{"formula": "CdPbP2", "sg": "P-4m2", "xc": "rSCAN", "electronic density of states near the Fermi level (within about 0.2 eV) [states/eV per atom]": 0.071}
{"formula": "Na2AlNiO4", "sg": "P2/m", "xc": "r2SCAN", "remark": "not the ground state", "largest atomic spin magnetic moment [Bohr magnetons]": 0.901}
{"formula": "AgPtIr₃", "sg": "R3m, #160", "case": "at 2.5 GPa", "xc": "BLYP", "electronic density of states near the Fermi level (within about 0.2 eV) [states/eV per atom]": 1.130}
{"formula": "Lu₃Se₂S", "sg": "Immm, #71", "xc": "r2SCAN", "volumetric mass density [g/cm^3]": 9.286, "average distance from each atom to its closest neighbor [Å]": 2.693, "a [Å]": 3.902, "cell length b [Å]": 5.509, "c-axis length [Å]": 11.89, "average distance from the Lu site to its 6 nearest neighbors [Å]": 2.778}